First-principles data

At the GGA-PBEsol level, AlGa₂N₃ (space group Cm) (+4.5% biaxial strain in the (100) plane) shows a longest Ga bond length in the first coordination shell of 2.002 Å and an out-of-plane strain normal to (100) of -3.220 %.
According to GGA-PBEsol, GaNi₂As (space group Pmc2₁) (-2% biaxial strain in the (001) plane) has a longest Ga bond length in the first coordination shell of 2.495 Å and an out-of-plane strain normal to (001) of 2.325 %.
At the GGA-PBEsol level, AlGaO₃ (space group Cm) (+2% biaxial strain in the (001) plane) shows a longest Ga bond length in the first coordination shell of 2.109 Å and an out-of-plane strain normal to (001) of -1.090 %.
According to PBE+D3(BJ), SbGaSe2Te (space group Cm) (+3.6% uniaxial strain along [001], other dimensions held) (remark: doubtful) has a longest Ga bond length in the first coordination shell of 2.872 Å.
According to GGA-PBEsol, Ga2AlPAs2 (space group Cm) (+1% biaxial strain in the (001) plane) has a longest Ga bond length in the first coordination shell of 2.469 Å and an out-of-plane strain normal to (001) of -0.757 %.
According to GGA-PBEsol, Ga₅P₂As₃ (space group Imm2) (-2% uniaxial strain along [010]) has a longest Ga bond length in the first coordination shell of 2.436 Å and an average transverse strain of 0.452 %.
At the GGA-PBEsol level, α-elemental gallium (-1.5% biaxial strain in the (001) plane) shows a longest Ga bond length in the first coordination shell of 2.737 Å and an out-of-plane strain normal to (001) of 1.144 %.
According to GGA-PBE, Sc2GaN3 (space group C2/m) (-2% uniaxial strain along [100]) has a longest Ga bond length in the first coordination shell of 2.320 Å and an average transverse strain of 0.496 %.
At the GGA-PBEsol level, GaIn₃P₄ (space group Amm2) shows a longest Ga bond length in the first coordination shell of 2.434 Å.
At the GGA-PBEsol level, InGaAsP (space group Cm) (-3% biaxial strain in the (010) plane) shows a longest Ga bond length in the first coordination shell of 2.486 Å and an out-of-plane strain normal to (010) of 2.257 %.
At the r²SCAN level, InGaAs2 (space group Aem2) (-0.5% uniaxial strain along [001]) shows a longest Ga bond length in the first coordination shell of 2.495 Å and an average transverse strain of 0.162 %.
At the r²SCAN level, Al₂Ga₂SiO₈ (space group Cm) (-0.75% biaxial strain in the (001) plane) shows a longest Ga bond length in the first coordination shell of 2.133 Å and an out-of-plane strain normal to (001) of 0.476 %.
At the GGA-PBE level, GaZnNi₂ (space group Pmm2) (+1.5% uniaxial strain along [001]) shows a longest Ga bond length in the first coordination shell of 3.010 Å and an average transverse strain of -0.684 %.
At the GGA-PBE level, Al₃GaTi₄ (space group Pmmm) shows a longest Ga bond length in the first coordination shell of 2.828 Å.
At the GGA-PBEsol level, Ga₂In₂P₃As (space group Pmm2) (-1% uniaxial strain along [100]) shows a longest Ga bond length in the first coordination shell of 2.466 Å and an average transverse strain of 0.251 %.
At the GGA-PBE level, AlGa₅N₄P₂ (space group Cm) (+1% biaxial strain in the (001) plane) shows a longest Ga bond length in the first coordination shell of 2.323 Å and an out-of-plane strain normal to (001) of -0.712 %.
According to GGA-PBE, Al₂GaInO₆ (space group Cm) (-3% uniaxial strain along [100]) has a longest Ga bond length in the first coordination shell of 1.959 Å and an average transverse strain of 0.914 %.
According to GGA-PBEsol, Al₂GaN₃ (space group Cmc2₁) has a longest Ga bond length in the first coordination shell of 1.953 Å.
According to GGA-PBEsol, Al₂Ga₂GeO₈ (space group C2/m) (+2% uniaxial strain along [001]) has a longest Ga bond length in the first coordination shell of 1.882 Å and an average transverse strain of -0.715 %.
According to GGA-PBEsol, GaAl3N4 (space group C2/m) (-1% biaxial strain in the (001) plane) has a longest Ga bond length in the first coordination shell of 1.921 Å and an out-of-plane strain normal to (001) of 0.589 %.
At the GGA-PBEsol level, AlGa₃O₆ (space group Cm) (-2% uniaxial strain along [001]) shows a longest Ga bond length in the first coordination shell of 2.061 Å and an average transverse strain of 0.660 %.
According to r²SCAN, In2GaP3 (space group Imm2) (-0.8% uniaxial strain along [001]) has a longest Ga bond length in the first coordination shell of 2.408 Å.
According to GGA-PBE, Ga₃InO₆ (space group Cm) (+1.5% biaxial strain in the (001) plane) has a longest Ga bond length in the first coordination shell of 2.165 Å and an out-of-plane strain normal to (001) of -0.876 %.
According to GGA-PBEsol, AlGa₂P₂Sb (space group Imm2) (-1.5% biaxial strain in the (001) plane) has a longest Ga bond length in the first coordination shell of 2.568 Å and an out-of-plane strain normal to (001) of 1.395 %.
According to GGA-PBEsol, In3GaN4 (space group Cm) (+1.2% biaxial strain in the (100) plane) has a longest Ga bond length in the first coordination shell of 2.051 Å and an out-of-plane strain normal to (100) of -0.855 %.
According to GGA-PBEsol, GaIn₄Sb₅ (space group Imm2) has a longest Ga bond length in the first coordination shell of 2.704 Å.
According to GGA-PBE, AlGaIn₂O₆ (space group Cm) (+3% biaxial strain in the (001) plane) has a longest Ga bond length in the first coordination shell of 2.287 Å and an out-of-plane strain normal to (001) of -1.216 %.
At the GGA-PBE level, GaInO₃ (space group Cm) (-1.5% biaxial strain in the (100) plane) shows a longest Ga bond length in the first coordination shell of 2.153 Å and an out-of-plane strain normal to (100) of 2.659 %.
At the GGA-PBE level, Ga3AlAs4 (space group Amm2) shows a longest Ga bond length in the first coordination shell of 2.499 Å.
According to GGA-PBEsol, Ga₂InPAs₂ (space group Imm2) (-3% biaxial strain in the (001) plane) has a longest Ga bond length in the first coordination shell of 2.436 Å and an out-of-plane strain normal to (001) of 2.819 %.
At the GGA-PBE level, GaNd (space group Cmcm) (-1% biaxial strain in the (010) plane) shows a longest Ga bond length in the first coordination shell of 2.620 Å and an out-of-plane strain normal to (010) of 0.843 %.
According to GGA-PBE, Al₃GaMg₂O₈ (space group C2/m) (-1.6% biaxial strain in the (100) plane) has a longest Ga bond length in the first coordination shell of 2.019 Å and an out-of-plane strain normal to (100) of 1.438 %.